Simulation summary

ordered MgSn0.5Si0.5N2 [No. 7], (210) surface plane by DFT-r2SCAN (remark: may be polar) → specific surface energy 2.0 J/m^2
Hf4Si3As5 [No. 111], (001) surface plane by the study of adsorption in HSE06 (starting from r2SCAN's structures) → ΔE_H* (HSE06) -0.46 eV, energy of adsorption of OH from the Heyd–Scuseria–Ernzerhof (HSE06) functional 0.24 eV, difference in adsorption energy (H minus OH) at the HSE06 level -0.70 eV
rhenium ditelluride (ReTe2) [No. 2], elements: metals by r2SCAN+rVV10 (remark: another defect is cheaper) → ΔE for the lowest-energy site swap of two unlike atoms 5.94 eV
LiTl5Sr9O12 [P31m] by r2SCAN+rVV10 → calculated band-gap energy 2.2 eV
NaB5C [No. 99] by DFT-r2SCAN → total magnetic moment per atom 0.0 μB per atom
Y6TiV5O24 [No. 119] by r2SCAN+U (remark: the magnetic order is undecided) → highest magnetic moment on any atom 0.18 μ_B, magnetisation μ0M 0.02 T, energy change from FM to the most stable non-FM ordering 0.0 meV per magnetic atom
Mo4P5 [No. 109] by DFT-r2SCAN → volume 15 Å3/atom
Zn2AlSbTe2 [Cc], carriers: holes by HSE06 with spin-orbit coupling where it matters, averaged at 300 K, over all directions → avg. mh* at the HSE06 level 0.46 mₑ
LiBiSe2 [No. 227] by r2SCAN+rVV10 → total (electronic + ionic) dielectric constant ε0 for screening of a point charge 82.9
FeGa2 [No. 123], (100) surface plane by DFT-r2SCAN → specific surface energy 1.4 J/m^2
Mg8TcSn7Sb16 [No. 81] by r2SCAN+rVV10 → density 4.72 g/cc, E_hull (compound itself excluded from the hull) 105 meV/atom, energy of cohesion 2.94 eV/atom
NiPtZn2 [No. 123], (103) surface plane, spin-paired calculation by DFT-r2SCAN → specific surface energy 1.7 J/m^2
CoTi2Ta3O12 [No. 65] by DFT-r2SCAN → total magnetic moment per atom 0.1 μB per atom
GaAl4N5 [R3m] by DFT-HSE06 → HSE06 bulk modulus 210 GPa, elastic shear modulus μ at the HSE06 level 127 GPa, E (HSE06) 317 GPa
Fr2Si4O9 [No. 176] by HSEsol → calculated band-gap energy 6.5 eV
Cs2Zn3Se4 [No. 72], neutral zinc vacancy (VZn), zinc-rich environment by r2SCAN+rVV10 → ΔEf 3.2 eV